DFT results

Task: estimate the r2SCAN+rVV10 result for Nd3InS6 (space group Pnnm).
Answer: density ρ 5.39 g/cm³ and energy relative to competing phases -24 meV atom⁻¹

Task: estimate the strained cells' stresses (r2SCAN) result for Bi2In4Se9 (space group P-3c1) (temperature: 300, bands: hse06, carriers: electrons, doping: 19).
Answer: longitudinal elastic stiffness given to AMSET 88 GPa

Task: estimate the DFT-r2SCAN result for Ge1 S4 Zn2 (space group I$\bar{4}$2m).
Answer: lattice thermal conductivity κ$_a$ at room temperature from r2SCAN BTE calculations 10.40 W/mK, phonon thermal conductivity along b at room temperature from r²SCAN Boltzmann transport calculations 10.40 W/mK, phonon thermal conductivity along the c axis at room temperature from r2SCAN Boltzmann transport calculations 16.87 W/mK, Λ at κ$_{cum}$/κ$_L$ = 0.5 (r2SCAN phonon BTE, 300 K) 155.4 nm, isotope-pure κ$_{ph}$ at room temperature, averaged over directions (BTE, r2SCAN) 13.14 W/mK and r2SCAN BTE 4ph share of heat-carrying phonon scattering at room temperature 9.6 %

Task: estimate the r2SCAN+rVV10, with independent particles result for Mg1 Pt2 Sn2 (space group Pmmn).
Answer: film extinction coefficient at 193 nm 1.96 and film n at 193 nm 1.51

Task: estimate the DFT-HSE06 result for Te$_2$O$_5$ (ditellurium pentoxide) (space group P2$_1$).
Answer: calculated direct band gap 3.37 eV

Q: What does Boltzmann equation in r2SCAN+rVV10 give for In2 O9 Sc4 (space group P$\bar{3}$c1)?
A: The wave-like tunneling fraction of the lattice thermal conductivity at room temperature from the Boltzmann transport equation with r2SCAN is 5.59 %, the r2SCAN+rVV10 anisotropy ratio (max/min) of the lattice thermal conductivity at room temperature is 1.06, the lowest directional κ$_L$ at room temperature (r2SCAN+vdW) is 10.14 W/mK, the mean fractional phonon linewidth ⟨Γ/ω⟩ at room temperature from vdW-corrected r²SCAN is 1.5 % and the directionally averaged lattice thermal conductivity κ$_L$ at room temperature from the r2SCAN phonon BTE is 10.32 W/mK.

Q: What does Boltzmann equation in the hybrid HSE06 give for O9 Sn1 V3 (space group Cc) (remark: without scattering by spins)?
A: The maximum-to-minimum directional phonon thermal conductivity ratio at room temperature from HSE06 is 1.22, the phonon thermal conductivity κ$_{ph}$ at room temperature in the direction of poorest heat conduction, calculated with HSE06 is 1.15 W/mK and the average κ$_L$ at room temperature (HSE06, BTE) is 1.24 W/mK.

Task: estimate the r2SCAN+U result for MnCr(PO4)2 (space group P21/m).
Answer: density ρ 3.74 g/cm³ and energy relative to competing phases 26 meV atom⁻¹

Task: estimate the DFT-r2SCAN result for Rh2 Si1 Zr1 (space group Cmcm).
Answer: bulk modulus K 211 GPa

Task: estimate the r2SCAN+rVV10 result for Cd2 Cs1 I5 (space group P2$_1$/m).
Answer: density ρ 4.79 g/cm³, energy relative to competing phases 53 meV atom⁻¹ and cohesion energy 2.28 eV atom⁻¹

Q: What does rev-vdW-DF2 give for S1 Se1 Tl2 (space group Fmmm)?
A: The magnetization M is 0.0 μB per atom.

Q: What does DFT-r2SCAN give for the (031) surface of Fe2NiB (space group Pnma)?
A: The E$_{vac}$ − E$_F$ is 4.8 eV.

Task: estimate the DFT-r2SCAN result for a (101)-oriented N5 Zr8 surface (space group P$\bar{4}$m2).
Answer: E$_{surf}$ 2.2 J/m^2

Q: What does DFT-r2SCAN give for a (010)-oriented Cu4 La1 O8 Sr2 surface (space group Cmmm)?
A: The E$_{surf}$ is 0.9 J/m^2.

Q: What does DFT-r2SCAN give for a (31$\bar{2}$)-oriented S4 Sc4 Se1 surface (space group C2/m)?
A: The E$_{vac}$ − E$_F$ is 3.4 eV.

Task: estimate the DFT-r2SCAN result for Ca1 O6 Ru2 (space group P$\bar{3}$1m).
Answer: calculated band-gap energy 1.1 eV

Task: estimate the DFT-r2SCAN result for Ba2 Cu1 Lu1 O4 (space group P4/mmm).
Answer: density ρ 6.45 g/cm³, energy relative to competing phases 1 meV atom⁻¹ and cohesion energy 5.67 eV atom⁻¹

Q: What does DFT-r2SCAN give for Ge1 Nb2 O6 (space group C2/c)?
A: The calculated Kane energy parameter of the lowest vertical band-to-band transition is 0.51 eV.

Task: estimate the DFT-r2SCAN result for Ga1 Pt8 (space group I4/mmm).
Answer: density ρ 19.90 g/cm³, energy relative to competing phases 8 meV atom⁻¹, cohesion energy 5.57 eV atom⁻¹ and DOS at the Fermi level 1.00 per eV per atom

Experimentally, Ca4Ta2O9 (phase not stated) has a static permittivity of 22 (ceramic, microwave frequency).
Q: What does r2SCANh give for Ca4Ta2O9 (space group P-3c1)?
A: The static dielectric constant κ is 12.

Task: estimate the DFT-r2SCAN result for a (331)-oriented Al2 B1 Ir6 surface (space group Fm$\bar{3}$m).
Answer: E$_{vac}$ − E$_F$ 5.1 eV

Task: estimate the DFT-r2SCAN result for Zn4TeSe3 (space group I-42m).
Answer: bulk modulus K 61 GPa

Q: What does DFT-r2SCAN give for Gd3Ni7B2 (space group P63/mmc)?
A: The cell volume per atom is 13 Å³/atom.

Task: estimate the DD-RSH-CAM with spin-orbit coupling result for Cu8SiS6 (space group Pmn21).
Answer: offset of the lowest direct gap above the band gap calculated with DD-RSH-CAM 0.00 eV